DFT results

r²SCAN run on HfS4Si4Zr3 [I4mm], neutral silicon interstitial, 24-atom cell, from the pure elements finished: E_f = 5.2 eV
GGA-PBE run on LuRbSe2 [R-3m], neutral missing selenium atom, 28-atom cell, from the pure elements finished: E_f = 4.5 eV
revPBE run on ordered Zr0.25Ti0.75Si2 [Cm], neutral antisite silicon on the titanium sublattice (site 1 of 2), 24-atom cell, from the pure elements (remark: doubtful: it includes the strain energy of another functional's geometry) finished: E_f = 4.4 eV
PBEsol+D3(BJ) run on AgAu2I8Li [P-1], neutral antisite silver on the gold sublattice (site 1 of 2), 24-atom cell, from the pure elements (remark: doubtful: it includes the strain energy of another functional's geometry) finished: E_f = 0.1 eV
GGA-PBEsol run on CuIn2O4 [I41/amd], neutral Cu vacancy, 28-atom cell, from the pure elements finished: E_f = 3.0 eV
PET-MAD-S 1.6 (machine-learned potential) run on SnSi3 [Cmcm], neutral F interstitial, 32-atom cell, Si-rich finished: E_f = -2.3 eV
GGA-PBEsol run on Hf6FeGa2 [P-62m], neutral Ga vacancy, 27-atom cell, from the pure elements finished: E_f = 3.2 eV
MACE-MPA-0 (machine-learned potential) run on NbP [P-6m2], neutral missing phosphorus atom, 36-atom cell, Nb-rich finished: E_f = 1.4 eV